Simulation summary

monoclinic Ir2Ni6Si in C2/m, #12 by r2SCAN => minimum iridium–silicon bond distance d_min 2.45 Å, nearest-neighbour Ni–Ni distance 2.45 Å
monoclinic Ir2RuCoLa8 in P2/m, #10 by r2SCAN => minimum lanthanum–cobalt bond distance d_min 2.76 Å, minimum lanthanum–ruthenium bond distance d_min 2.82 Å, minimum lanthanum–iridium bond distance d_min 2.85 Å
MnAl2Si in P63/mmc by r2SCAN => minimum manganese–silicon bond distance d_min 2.30 Å, minimum manganese–aluminum bond distance d_min 2.62 Å
SrPd2GeSi in P4/nmm by r2SCAN => minimum palladium–silicon bond distance d_min 2.47 Å, minimum palladium–germanium bond distance d_min 2.58 Å, minimum strontium–palladium bond distance d_min 3.28 Å